Calculated properties

Nb2AuC (R3m) by r2SCAN+SOC -> density of states within about 0.2 eV of the Fermi energy 0.663 states/eV per atom, mean Fermi speed 3.896 10⁵ m/s
Nb2RuMo (C2/m) by PBEsol -> softest optical mode frequency at q = 0 (negative if unstable) 90.05 cm⁻¹, electron-phonon coupling constant λ 0.447, electron mean free path λ (300 K) 7.720 nm
Ba2Au3 (R-3m) by MACE-MPA-0 (machine-learned potential) -> ΔE$_f$ -0.72 eV per atom
TiMn$_2$Ga (Fm$\bar{3}$m) by PBEsol+DMFT -> largest screened d-shell local moment in the paramagnetic phase 2.014 μB, largest instantaneous d-shell magnetic moment 2.732 μB
NbSeS (Pm) by rVV10 -> density of states within about 0.4 eV of the Fermi energy 0.748 states/eV per atom, highest Γ-point phonon frequency of the simulation cell 333.5 cm⁻¹
chalcopyrite copper gallium telluride, -3% [110] uniaxial strain by DD-PBE0 -> calculated bandgap energy 0.80 eV [measured: unstrained CuGaTe2 (chalcopyrite, I-42d): band gap = 1.23 eV]
CaIn$_2$S$_4$ (calcium indium sulfide) (Cccm) by r²SCAN -> ΔE$_f$ -1.23 eV per atom
WAu (Cmme) by PET-MAD-S 1.6 (machine-learned potential) -> ΔE$_f$ 0.24 eV per atom
HfCu$_2$Al (P6$_3$/mmc), using the TiCu$_2$Al cell parameters by r²SCAN -> resistivity ρ at 300 K 17.8 micro-ohm cm
CaPS$_3$ (R$\bar{3}$) by LDA -> ΔE$_f$ -1.14 eV per atom
Sn2AsSe (R-3m) by r²SCAN -> density of states within about 0.2 eV of the Fermi energy 0.510 states/eV per atom, mean Fermi speed 6.989 10⁵ m/s
KHBr$_2$ (R$\bar{3}$m), -3.6% [1$\bar{1}$00] uniaxial strain by PBEsol -> E$_{strain}$ 0.487 meV per atom, uniaxial stress σ (positive in tension) -0.105 GPa
WCrB$_2$ (Amm2) by r²SCAN -> softest optical mode frequency at q = 0 (negative if unstable) 222.9 cm⁻¹
Zn$_7$Sb (P$\bar{6}$m2) by OFR2 -> mean atomic volume 16.7 Å3/atom
LaAu$_5$ (P6/mmm) by optB88-vdW -> mean atomic volume 21.8 Å3/atom
GeSn9 (R3m), +1.5% biaxial strain in the (0001) plane by SevenNet-l3i5 (machine-learned potential) -> E$_{strain}$ 1.690 meV per atom, direction-averaged in-plane stress σ$_{ip}$ (positive for tension) 0.517 GPa